[r2SCAN+rVV10] Sr2CuO2Br2 (I4/mmm) (remark: in its own antiferromagnetic order): magnetic moment = 0.00 μB/atom
[r2SCAN] Ag5SbS4 (Cmc21, orthorhombic): atomisation energy per atom = 3.05 eV per atom